(001)-oriented Nb4 Ni1 P1 surface (space group P4/mcc), outermost layer NiP, subsurface 4 Nb and, on the other side, outermost layer 4 Nb, subsurface NiP; DFT (r2SCAN); γ_avg: 2.46 J m-2; azimuthally averaged mean surface stress (tensile > 0): 2.2 N/m